Simulation summary

PBEsol predicts that hydrogen incorporated interstitially at the coincidence phase boundary between (001)-oriented TiSi2 in the C54 structure and N-terminated, (111)-oriented TiN (solute density one per 1.38 nm², 7:19 coincidence cell, 4.2° rotation, TiN strained by -3.1% and -3.6%, cell setting with a shortest and c longest) (remark: the same calculation in r2SCAN missed its lab check; an idealized interface, with no sites tried inside the TiN; the fracture surfaces are metastable; the conductor would break within itself first) has a solute-induced change in the work of separation per solute atom in the Rice-Wang model, solute on the TiN side after fracture (negative = embrittling) of -1.70 eV. r2SCAN predicts that Ag at the Σ5 symmetric tilt grain boundary with [001] tilt axis and (310) GB plane in bcc W (one segregated atom for every 0.79 nm² of boundary) (remark: only its sign was checked against measurements) has a Rice-Wang ΔW_sep per solute, most favorable free-surface site on either side of the fracture (< 0 embrittling) of -2.37 eV and a segregation-induced change in ideal work of fracture per unit area, solute at its most stable site on either fracture surface of -0.48 J/m2. RPBE gives Zn-segregated Ru(0001)/TaN(0001) coincidence interface, with TaN in the WC prototype and Ta-terminated (1 solute per 1.01 nm², 16:13 surface unit cell match, twist angle 13.9°, TaN strain 2.2% and 2.2%) (remark: the same calculation in r2SCAN missed its lab check; an idealized interface, with no sites tried inside the TaN; the conductor would break within itself first) a solute-induced change in the work of separation per solute atom in the Rice-Wang model, solute on the TaN side after fracture (negative = embrittling) of -0.91 eV. r2SCAN predicts that Y at the Σ5 (001) twist grain boundary in fcc Cu (one solute atom per 0.64 nm²) (remark: only its sign was checked against measurements) has a Rice-Wang ΔW_sep per solute, most favorable free-surface site on either side of the fracture (< 0 embrittling) of -0.75 eV and a segregation-induced change in ideal work of fracture per unit area, solute at its most stable site on either fracture surface of -0.19 J/m2. r2SCAN gives Pd at the Σ17 (530)[001] symmetric tilt grain boundary in bcc Mo (one solute atom per 0.87 nm²) (remark: only its sign was checked against measurements) a Rice-Wang ΔW_sep per solute, most favorable free-surface site on either side of the fracture (< 0 embrittling) of -0.76 eV and a segregation-induced change in ideal work of fracture per unit area, solute at its most stable site on either fracture surface of -0.14 J/m2. RPBE gives F at the coincidence-lattice interface between Cu(111) and Si-terminated 3C-SiC(111) (1 solute per 0.72 nm², 13:9 surface unit cell match, twist angle 13.9°, SiC strain -1.4% and -1.4%) (remark: the same calculation in r2SCAN missed its lab check; an idealized interface, with no sites tried inside the SiC; the conductor would break within itself first; includes a transfer of charge that parted faces wouldn't have) a solute-induced change in the work of separation per solute atom in the Rice-Wang model, solute on the SiC side after fracture (negative = embrittling) of -2.55 eV. RPBE predicts that Br at the Cu/TiN coincidence phase boundary with (111) planes facing each other and N-terminated TiN (1 solute per 0.66 nm², 4:3 surface unit cell match, twist angle 30°, TiN strain -2.4% and -2.4%) (remark: the same calculation in r2SCAN missed its lab check; an idealized interface, with no sites tried inside the TiN) has a solute-induced change in the work of separation per solute atom in the Rice-Wang model, solute on the TiN side after fracture (negative = embrittling) of -3.30 eV. r2SCAN gives Ru at the coherent interface of Rh(111) with Ru(0001) (1 solute per 0.75 nm², 1:1 surface unit cell match, twist angle 0°, Ru strain -0.6% and -0.6%) (remark: this method missed its lab check; an idealized interface, with no sites tried inside the Ru; the host has moments that may be an artifact; the conductor would break within itself first) an effect of solute on work of separation, per solute atom, Rice-Wang (positive = cohesion-enhancing, negative = embrittling), Rh-side fracture surface carrying the solute of -0.10 eV and a change in work of separation per unit area (solute on the Rh fracture surface) of -0.02 J/m2. PBEsol gives Cl at the Ru(0001)/N-terminated wurtzite AlN(000-1) coincidence interface (1 solute per 0.76 nm², 4:3 surface unit cell match, twist angle 30°, AlN strain 0.5% and 0.5%) (remark: the same calculation in r2SCAN missed its lab check; an idealized interface, with no sites tried inside the AlN) an effect of solute on work of separation, per solute atom, Rice-Wang (positive = cohesion-enhancing, negative = embrittling), Ru-side fracture surface carrying the solute of -4.02 eV. RPBE gives Cu replacing Al at the coincidence heterointerface of RuAl(110) and the Ta-terminated (0001) face of WC-prototype TaN (1 solute per 1.51 nm², 6:10 surface unit cell match, twist angle 24.7°, TaN strain 1.6% and -0.5%) (remark: the same calculation in r2SCAN missed its lab check; an idealized interface, with no sites tried inside the TaN; the conductor would break within itself first) a solute-induced change in the work of separation per solute atom in the Rice-Wang model, solute on the TaN side after fracture (negative = embrittling) of 1.01 eV. r2SCAN predicts that Zr-doped Σ11 (113)[1-10] symmetric tilt grain boundary in fcc Rh (one segregated atom for every 0.84 nm² of boundary) (remark: only its sign was checked against measurements) has a Rice-Wang ΔW_sep per solute, no solute migration to a better surface site after cleavage (< 0 embrittling) of -0.03 eV and a work of separation with solute minus that without, per area (solute not moved to another surface site after cleavage) of -0.01 J/m2.